Calculated properties

Compound; Case; Functional; Remark; Result
gas-phase protolysis SiH(N(CH3)2)3 + HCOOH → SiH(N(CH3)2)2(OCHO) + HN(CH3)2; -; PBE0-D3(BJ)//ωB97X-D3(BJ); -; reaction enthalpy at 298 K -36.9 kJ/mol
the gas-phase protolysis PtF6 + HCOOH → Pt(HCOO)F5 + HF; -; r2SCAN-D4//ωB97X-D3(BJ); "the same calculation in ωB97M-V missed its lab check on transition metals' reaction enthalpies; strong spin-orbit coupling is left out"; reaction enthalpy at 298 K -51.6 kJ/mol
gas-phase reaction Hf(CH3O)(MeCp)2(CH3) + SiH(NH2)3 → HfH(MeCp)2(CH3) + Si(NH2)3(OCH3); "second reactant: a molecular model of a hydride on nitride; surface modeled: silicon nitride"; r2SCAN-D4//ωB97X-D3(BJ); not checked against measurements; reaction enthalpy at 298 K 33.5 kJ/mol
gas-phase reaction TaCl5 + CH3SH → Ta(CH3S)Cl4 + HCl; -; PBE0-D3(BJ)//ωB97X-D3(BJ); the same calculation in ωB97M-V missed its lab check on transition metals' reaction enthalpies; reaction enthalpy at 298 K 15.9 kJ/mol
gas-phase reaction Ga(OH)F2 + H2O → Ga(OH)2F + HF; -; PW6B95-D3(BJ)//ωB97X-D3(BJ); -; reaction enthalpy at 298 K 20.5 kJ/mol
gas-phase abstraction NbH3Cp2 + CH3 → NbH2Cp2 + CH4; -; PW6B95-D3(BJ)//ωB97X-D3(BJ); the same calculation in ωB97M-V missed its lab check on transition metals' reaction enthalpies; reaction enthalpy at 298 K -185.8 kJ/mol
insertion reaction In(CH3)3 + SiHCl → In(SiHClCH3)(CH3)2 in the gas phase; -; PW6B95-D3(BJ)//ωB97X-D3(BJ); -; reaction enthalpy at 298 K -237.6 kJ/mol
gas-phase oxidative addition Rh(EtCp)(CO) + CH3CH2I → Rh(C2H5)(EtCp)I(CO); -; r2SCAN-D4//ωB97X-D3(BJ); the same calculation in ωB97M-V missed its lab check on transition metals' reaction enthalpies; reaction enthalpy at 298 K -214.5 kJ/mol
gas-phase reaction SnCl2 + CH3CH2OH → Sn(CH3CH2O)Cl + HCl; -; r2SCAN-D4//ωB97X-D3(BJ); -; reaction enthalpy at 298 K 46.6 kJ/mol
protonolysis reaction InF3 + (CH3)3CNH2 → In((CH3)3CNH)F2 + HF in the gas phase; -; ωB97M-V//ωB97X-D3(BJ); -; "reaction enthalpy at 298 K 17.4 kJ/mol; Gibbs energy of reaction at 100 °C and 1 bar 24.3 kJ/mol; Gibbs energy of reaction at 200 °C and 1 bar 26.8 kJ/mol; Gibbs energy of reaction at 300 °C and 1 bar 29.3 kJ/mol; Gibbs energy of reaction at 400 °C and 1 bar 31.8 kJ/mol"
gas-phase oxidative addition IrCp + CH3CH2I → Ir(C2H5)CpI; -; PW6B95-D3(BJ)//ωB97X-D3(BJ); "the same calculation in ωB97M-V missed its lab check on transition metals' reaction enthalpies; strong spin-orbit coupling is left out"; reaction enthalpy at 298 K -384.4 kJ/mol
homogeneous gas-phase addition reaction MoO2(acac)2 + CH3OH → MoO(CH3O)(acac)2(OH); acac: acetylacetonate; r2SCAN-D4//ωB97X-D3(BJ) (ωB97X-V for some structures); not checked against measurements; reaction enthalpy at 298 K -5.9 kJ/mol
the gas-phase ligand exchange Hf(CH3O)4 + GeH4 → HfH(CH3O)3 + GeH3OCH3; -; PW6B95-D3(BJ)//ωB97X-D3(BJ); not checked against measurements; reaction enthalpy at 298 K 141.5 kJ/mol
gas-phase protolysis TaH3Cp2 + CH3OH → TaH2(CH3O)Cp2 + H2; -; PBE0-D3(BJ)//ωB97X-D3(BJ); the same calculation in ωB97M-V missed its lab check on transition metals' reaction enthalpies; reaction enthalpy at 298 K -11.2 kJ/mol
the gas-phase abstraction Cu(P(CH3)3)Cp + CH3 → Cu(P(CH2)(CH3)2)Cp + CH4; -; PBE0-D3(BJ)//ωB97X-D3(BJ); the same calculation in ωB97M-V missed its lab check on transition metals' reaction enthalpies; reaction enthalpy at 298 K -21.7 kJ/mol
homogeneous gas reaction in which TaBr5 and TiCl4 swap ligands to yield TaBr4Cl and TiBrCl3; -; PBE0-D3(BJ)//ωB97X-D3(BJ); not checked against measurements; reaction enthalpy at 298 K -2.7 kJ/mol
homogeneous gas reaction in which B(CH3)3 and GeH4 swap ligands to yield BH(CH3)2 and GeH3CH3; -; CCSD(T)//ωB97X-D3(BJ); not checked against measurements; reaction enthalpy at 298 K 21.6 kJ/mol
gas-phase reaction Pt(CH3O)(CH3)(CO)2 + CH3OH → Pt(CH3O)2(CO)2 + CH4; -; PBE0-D3(BJ)//ωB97X-D3(BJ); the same calculation in ωB97M-V missed its lab check on transition metals' reaction enthalpies; reaction enthalpy at 298 K 1.7 kJ/mol
the gas-phase protolysis SiH(OCH3)3 + H2 → SiH2(OCH3)2 + CH3OH; -; PW6B95-D3(BJ)//ωB97X-D3(BJ); -; reaction enthalpy at 298 K 110.3 kJ/mol
gas-phase PH3 activation by PtCl2(CO)2 through oxidative addition to yield PtH(PH2)Cl2(CO)2; -; ωB97M-V//ωB97X-D3(BJ); this method missed its lab check on transition metals' reaction enthalpies; "reaction enthalpy at 298 K 66.7 kJ/mol; Gibbs energy of reaction at 100 °C and 1 bar 118.0 kJ/mol; Gibbs energy of reaction at 200 °C and 1 bar 132.2 kJ/mol; Gibbs energy of reaction at 300 °C and 1 bar 146.3 kJ/mol; Gibbs energy of reaction at 400 °C and 1 bar 160.3 kJ/mol"
the gas-phase ligand exchange TiH3I + BH3 → TiH4 + BH2I; -; ωB97M-V//ωB97X-D3(BJ); not checked against measurements; "reaction enthalpy at 298 K 117.1 kJ/mol; Gibbs energy of reaction at 100 °C and 1 bar 118.1 kJ/mol; Gibbs energy of reaction at 200 °C and 1 bar 118.5 kJ/mol; Gibbs energy of reaction at 300 °C and 1 bar 118.8 kJ/mol; Gibbs energy of reaction at 400 °C and 1 bar 119.0 kJ/mol"
gas-phase protolysis TaH3Cp2 + CH3CH2OH → TaH2(CH3CH2O)Cp2 + H2; -; PW6B95-D3(BJ)//ωB97X-D3(BJ); the same calculation in ωB97M-V missed its lab check on transition metals' reaction enthalpies; reaction enthalpy at 298 K -22.9 kJ/mol
gas-phase reaction Ru(C2H5)Cp(CO)2 + Si(NH2)4 → Ru(C2H5)(NH2)(CO)2 + Si(NH2)3(cyclo[CHCHCHCHCH]); "second reactant: a molecular model of an amino group; surface modeled: silicon nitride"; PW6B95-D3(BJ)//ωB97X-D3(BJ); not checked against measurements; reaction enthalpy at 298 K 250.3 kJ/mol
gas-phase reaction WBr5 + CH3CH2OH → W(CH3CH2O)Br4 + HBr; -; PBE0-D3(BJ)//ωB97X-D3(BJ); "the same calculation in ωB97M-V missed its lab check on transition metals' reaction enthalpies; strong spin-orbit coupling is left out"; reaction enthalpy at 298 K -43.4 kJ/mol
the gas-phase ligand exchange In(CH3)3 + TiCl4 → In(CH3)2Cl + Ti(CH3)Cl3; -; CCSD(T)//ωB97X-D3(BJ); not checked against measurements; reaction enthalpy at 298 K -4.2 kJ/mol
gas-phase HBr activation by RhCl3 through oxidative addition to yield RhHBrCl3; -; CCSD(T)//ωB97X-D3(BJ); "the same calculation in ωB97M-V missed its lab check on transition metals' reaction enthalpies; a ground state's spin is unsure; a species has a lower, rearranged form"; reaction enthalpy at 298 K 24.2 kJ/mol
the gas-phase protolysis Si(CH3)(OCH3)3 + CH3OH → Si(OCH3)4 + CH4; -; r2SCAN-D4//ωB97X-D3(BJ); -; reaction enthalpy at 298 K -119.1 kJ/mol
gas-phase reaction Al(C2H5)(NH2)2 + NH3 → Al(NH2)3 + C2H6; -; PW6B95-D3(BJ)//ωB97X-D3(BJ); -; reaction enthalpy at 298 K -92.3 kJ/mol
gas-phase reaction Hf(OH)3F + H2O → Hf(OH)4 + HF; -; PBE0-D3(BJ)//ωB97X-D3(BJ); the same calculation in ωB97M-V missed its lab check on transition metals' reaction enthalpies; reaction enthalpy at 298 K 55.5 kJ/mol
gas-phase reaction WHBr4 + H2 → WH2Br3 + HBr; -; PW6B95-D3(BJ)//ωB97X-D3(BJ); "the same calculation in ωB97M-V missed its lab check on transition metals' reaction enthalpies; strong spin-orbit coupling is left out"; reaction enthalpy at 298 K 80.5 kJ/mol
gas-phase oxidative addition RhCp(CO) + HF → RhHCpF(CO); -; CCSD(T)//ωB97X-D3(BJ); the same calculation in ωB97M-V missed its lab check on transition metals' reaction enthalpies; reaction enthalpy at 298 K -61.9 kJ/mol
the gas-phase protolysis NiCp2 + CH3C(O)OH → Ni(CH3C(O)O)Cp + CpH; -; PW6B95-D3(BJ)//ωB97X-D3(BJ); the same calculation in ωB97M-V missed its lab check on transition metals' reaction enthalpies; reaction enthalpy at 298 K 34.9 kJ/mol